Calculated properties

* Al2AsP (space group P-4m2, #115): LAK AlAs–AlP mixing energy (F-43m endmembers as reference) 9.942 meV/atom